Calculated properties

[DFT-PBE] LaY4N5 (R-3m), -1% biaxial strain in the (0001) plane: theoretical energy band gap = 0.16 eV
[optB88-vdW] NbSnTe4 (P-6m2, no. 187): atomic volume = 31.3 Å³/atom
[optB88-vdW] rutile-type iridium oxide, +2% biaxial (110) strain at constant perpendicular cell length: N(E) within ~0.2 eV of EF = 0.530 states/eV per atom
[DFT-PBE] Fe3TeO6 (R3), +1.5% uniaxial strain along [0001], other dimensions held: theoretical energy band gap = 0.00 eV
[DFT-PBEsol] GaScYN3 (P3m1, no. 156), fixed YScInN3 cell: theoretical energy band gap = 0.88 eV
[DFT-PBE] AlAgCs2Cl6 (Fm-3m, no. 225): lowest optical-branch frequency at the BZ center (negative for an imaginary mode) = 43.88 cm⁻¹
[DFT-PBEsol] Mo6WTa (Pm, no. 6), biaxially strained by +1% in the (001) plane: N(E) within ~0.2 eV of EF = 0.549 states/eV per atom, strain energy = 3.855 meV/atom, half-trace of the in-plane stress tensor (compression negative) = 4.292 GPa
[DFT-PBEsol] InAl2BN4 (Cm): theoretical minimum direct band gap = 1.789 eV
[MS2] VZrHfN3 (P-3m1, no. 164), P-3m1-ordered, unlike-pair fraction 33%: N(E) within ~0.4 eV of EF = 0.525 states/eV per atom
[MACE-MPA-0 (machine-learned potential)] NbHfN2 (P-6m2, no. 187): Voigt–Reuss–Hill shear modulus = 165.4 GPa, aggregate Young's modulus Y (VRH) = 421.9 GPa, C11 = 538.9 GPa, C12 = 189.5 GPa, C13 = 210.9 GPa, C33 = 514.2 GPa
[PBE+D3(BJ)] WSSe (R3m, no. 160): lattice parameter along the a axis = 3.220 Å, c-axis lattice parameter = 18.55 Å, mass density = 8.820 g cm⁻³, mean nearest-neighbour distance = 2.452 Å
[optB86b-vdW] SiGeSeS3 (P1): me* = 0.71 m0